Computed values

formula  symmetry  theory  result
As₃O₆Sb  P2₁2₁2₁  GGA-PBEsol  formation energy from the elements -1.23 eV per atom
GeLa₆Te₅  P-3m1  rev-vdW-DF2  formation energy from the elements -1.51 eV per atom
AsB₃P₂  P3m1  r²SCAN  theoretical density 3.80 g/cm3; signed distance to the hull of all other phases (positive above) 43 meV atom⁻¹; energy of cohesion 5.03 eV per atom
CsI₃Zn  Cmc2₁  r2SCAN+rVV10  theoretical density 4.61 g/cm3; signed distance to the hull of all other phases (positive above) 2 meV atom⁻¹; energy of cohesion 2.52 eV per atom